DFT results

[r2SCAN] rhombohedral GaPt2Ba (#166): ρλ along the worst axis = 50.3 ×10⁻¹⁶ Ω m²
[r2SCAN] rhombohedral Zn2RuMgY4 (#166): ρλ along the worst axis = 35.1 ×10⁻¹⁶ Ω m²
[r2SCAN] AuGa5 (C2/m): ρλ along the worst axis = 19.7 ×10⁻¹⁶ Ω m²
[r2SCAN] tetragonal BiMg2 (#139): ρλ along the worst axis = 38.3 ×10⁻¹⁶ Ω m²
[r2SCAN] tetragonal Co8La3SrP8 (#123): ρλ along the worst axis = 30.5 ×10⁻¹⁶ Ω m², charge-current spin polarization Pj = 23 %
[r2SCAN] monoclinic AlPd2Zr2 (#15): ρλ along the worst axis = 26.7 ×10⁻¹⁶ Ω m²
[r2SCAN] orthorhombic Cu10HfSc (#47): ρλ along the worst axis = 12.5 ×10⁻¹⁶ Ω m²
[r2SCAN] orthorhombic IrNi5Co2 (#71): ρλ along the worst axis = 11.5 ×10⁻¹⁶ Ω m², charge-current spin polarization Pj = 43 %